- a-InZnO (In:Zn = 1:3), Zn atom (bonded to 4 O; 3.84 Å from the defect) at an O vacancy with one H 3.7 Å away (charge -1; as H on metal; the missing O was bonded to 4 Zn; the metals nearest to the vacant site are Zn at 1.3 Å, Zn at 1.7 Å, Zn at 1.7 Å, Zn at 2.8 Å and In at 3.3 Å): HSE06 on r²SCAN geometries (remark: such values missed their lab check; a learned potential made the glass; it may ionize in a larger cell; metals trap two of the electrons, and in HSE06 such forms are almost never as stable as charge +1; includes a lasting rearrangement of the glass) electric quadrupole interaction constant C_Q(⁶⁷Zn) -25.0 MHz
- Ta2C (tantalum hemicarbide) (P-3m1), Ti diffusion via vacancies, Ta-site substitutional–vacancy pair, vacancy also on the Ta site: optB86b-vdW on r²SCAN geometries (remark: not checked against measurements) Eb(solute–vacancy), with Eb > 0 for attraction 0.12 eV
- a-InGaO (In:Ga = 2:1), O atom (neighbours Ga at 1.87 Å (which has 4 O), Ga at 1.92 Å (5 O), In at 2.10 Å (6 O); 2.48 Å from the defect) at an O vacancy (charge +2; the missing O was bonded to 1 In and 2 Ga; nearest metals Ga at 2.1 Å, In at 2.2 Å, Ga at 2.6 Å, Ga at 2.8 Å and In at 3.6 Å): r²SCAN with half a core hole (remark: such values missed their lab check; a learned potential made the glass; includes a lasting rearrangement of the glass) ΔE_onset (O K-edge XAS, relative to the same atom without the defect) 0.24 eV, shift of the intensity-weighted mean energy of the O K-edge absorption vs. the same atom with the defect absent 0.11 eV
- Si–Ge bond oxidation in Si(GeH3)(OH)2-GeH3 (SiGe cluster model) by aqueous H2O2, with 1 more explicit water and 1 M etchant, oxidation over multiple steps: LC-ωPBE-D3(BJ)/SMD//B3LYP-D4 (remark: this method missed its lab check; the change with temperature is unreliable; ωB97M-V's barriers for Ge and SiGe are far above those from measured etch rates) base-10 logarithm of the per-bond Eyring rate in s⁻¹ at 80 °C and an etchant concentration of 1 mol L⁻¹ -6.0
- C (carbon) (Fd-3m), substitutional Au, total magnetic moment 2 μB for q = -1 and 1 μB for q = -2: r²SCAN (remark: such values missed their lab check) 0 K emission peak width (FWHM) for capture of a VBM hole by the -2 charge state 0.15 eV
- V_O with added N near the a-HfO2/a-SiO2 interface, within non-crystalline HfO2, 2.7 Å from interface no. 1: HSE (remark: one site in one model; includes a wider rearrangement of the stack; a lower structure may be missing; not checked against measurements) energy released on binding a free N atom, with the Fermi level at mid-gap of amorphous HfO2 3.82 eV
- ordered Hf0.5Zr0.5O2 (Pc), Sr dopant on a Hf site, polar orthorhombic phase, Hf and Zr in alternate (001) planes, charge -1, spin 1/2, about C1 symmetry, nucleus: Zr with 7 O at 2.01 to 2.35 Å, 2.1 Å from the atom with the most spin: DD-PBE0 on HSE06 geometries (remark: this charge is never the stable one) CQ(⁹¹Zr) -13.6 MHz, Voronoi spin population of the atom -0.012 electrons
- ScF3(100) at its fivefold site, reaction Sc(CH3CN)2* + 3 F* → Sc vacancy + ScF3(CH3CN)2(g) at a top Sc atom (originally bonded to 5 F), simulation cell with a 1.62 nm² cross-section parallel to the surface: ωB97M-V//r²SCAN+rVV10 (remark: not checked against measurements; a state may be metastable; includes a rearrangement of the surface; the vacancy's form may be peculiar to r2SCAN+rVV10) desorption energy of the volatile etch product 5.56 eV